DFT results

[r²SCAN] hexagonal Sc3Ni2PdSn3 [P-62m, No. 189]: unscreened Drude plasma energy = 2.89 eV, minimum Drude plasma frequency over polarization directions = 0.97 eV, lowest-energy plasmon = 14.62 eV, fraction of incident sunlight absorbed by an opaque specimen = 45 %, VLT (10 nm film) = 19 %, hyperbolic bandwidth = 0.32 eV
[r²SCAN] rhombohedral ZrPt4Al3 [R-3m, No. 166]: atomic volume = 15.8 Å³/atom
[r²SCAN] cubic La4Rh7Sb6 [Im-3m, No. 229]: Vzz(La) = 17.7 ×10²¹ V/m², La-site field-gradient asymmetry parameter = 0.00, La quadrupolar coupling constant CQ (absolute value) = 88.4 MHz, highest NQR transition frequency for La = 18.9 MHz, Vzz(Sb) = 12.6 ×10²¹ V/m², Sb-site field-gradient asymmetry parameter = 0.00
[r²SCAN] orthorhombic Co3RuGa4 [Pmmm, No. 47]: modulus of rigidity = 100 GPa, Young's modulus of elasticity = 253 GPa, lateral contraction ratio ν = 0.26, density ρ = 9.46 g/cm³, K = 179 GPa, Ranganathan–Ostoja-Starzewski anisotropy index = 0.22
[r²SCAN] orthorhombic Mn8Ge [Fmmm, No. 69]: PDOS(EF) of manganese 3d orbitals per eV per atom of Mn = 0.48, PDOS(EF) of germanium 4s orbitals per eV per atom of Ge = 0.029, PDOS(EF) of germanium 4p orbitals per eV per atom of Ge = 0.21
[r²SCAN] hexagonal Zr3Co2IrGa3 [P-62m, No. 189]: PDOS(EF) of zirconium 4d orbitals per eV per atom of Zr = 0.62, PDOS(EF) of cobalt 3d orbitals per eV per atom of Co = 0.59, PDOS(EF) of iridium 5d orbitals per eV per atom of Ir = 0.67, PDOS(EF) of gallium 4s orbitals per eV per atom of Ga = 0.019, PDOS(EF) of gallium 4p orbitals per eV per atom of Ga = 0.44
[r²SCAN] tetragonal RbTlPbF4 [I4mm, No. 107]: rubidium 4p occupation number per atom = 6.0, centre of gravity of the occupied Rb 4p states with respect to the top of the valence band = -7.98 eV, thallium 6s occupation number per atom = 1.7, centre of gravity of the occupied Tl 6s states with respect to the top of the valence band = -2.68 eV, thallium 6p occupation number per atom = 0.6, centre of gravity of the occupied Tl 6p states with respect to the top of the valence band = -2.29 eV
[HSE] triclinic SrCa2CuF8 [P-1, No. 2]: theoretical lowest direct bandgap = 5.46 eV